We ran r2SCAN+rVV10 on an electron trapped by its own lattice distortion in chalcopyrite MgSnSb2 (remark: no self-trapped carrier was found) and found that its energy gain upon self-trapping is 0.00 eV.